{"formula": "CsKPb2I6", "sg": "P4/mmm", "xc": "optB88-vdW", "calculated band gap [eV]": 1.3}
{"formula": "Si3GeO8", "sg": "Cmmm", "xc": "GGA-PBE", "calculated band gap [eV]": 3.9}